orthorhombic YCoSn in Pnma, double counting: fixed, bands: r2scan, kelvin: 600 by r2SCAN+DMFT at 600 K with a fixed double counting, paramagnetic, with an assumed rate for phonons (remark: with mostly assumed scattering) -> resistivity at 600 K by DMFT 137 μΩ cm
monoclinic HgZn2Te3 (1 0 1) surface in Cc by r2SCAN meta-GGA -> surface energy 0.25 J/m²
Ni2Cr2Ti2O9 in P-3c1 by r2SCAN+U -> net magnetic moment 0.00 μB per atom
Ca2Sn3O8 in C2/m by r2SCAN meta-GGA -> bulk modulus 122 GPa
NiAg5Al2 in P4/mmm, (110) surface, no spin by r2SCAN meta-GGA -> surface energy 1.16 J/m²
monoclinic MgZnCl4 in P2/m by HSE06 hybrid DFT -> computed band gap 5.94 eV
orthorhombic Cd2GaSbS2 (0 1 0) surface in Cmc21 by r2SCAN+rVV10 -> surface energy 0.49 J/m²
tetragonal TlAlGeSiO6 in I41/a by r2SCAN meta-GGA -> bulk modulus 51 GPa
orthorhombic Be2Ge3O8 in Pmn21, temperature: 300 by r2SCAN meta-GGA -> lattice thermal conductivity along c at 300 K by the Boltzmann equation in r2SCAN 15.80 W/(m K)
monoclinic Na2YInSe4 in P2/c by r2SCAN meta-GGA -> formation energy -1.44 eV per atom
rhombohedral HfTiTa3Nb3 in R-3m by r2SCAN meta-GGA -> computed band gap 0.00 eV
trigonal W15Te6Se10S14 in P3 by an independent-particle absorption spectrum (r2SCAN, shifted to HSE06's gap) -> computed height of the onset of absorption above the band gap 0.00 eV, birefringence at 589 nm 1.158, refractive index at 589 nm 4.28